{"compound": "intermetallic LaScZn4", "space_group": "P6/mmm, No. 191", "method": "r2SCAN", "volume [Å^3/atom]": 20.1}